Calculated properties

Formula, Functional, Remark, Result
amorphous Ti50Hf33Al17 oxide, r2SCAN+rVV10, a learned potential made the glass; this method failed its lab check; its conductivities tend to be low, Allen-Feldman thermal conductivity at 600 K 1.24 W/mK
Sb₀.₄₆S₀.₅₄ glass, r2SCAN+rVV10, a learned potential made the glass; this method failed its lab check; its conductivities tend to be low, Allen-Feldman thermal conductivity at 100 K 0.154 W/mK; Allen-Feldman thermal conductivity at 150 K 0.173 W/mK; Allen-Feldman thermal conductivity at 200 K 0.182 W/mK; Allen-Feldman thermal conductivity at 250 K 0.187 W/mK; Allen-Feldman thermal conductivity at 400 K 0.194 W/mK; Allen-Feldman thermal conductivity at 500 K 0.195 W/mK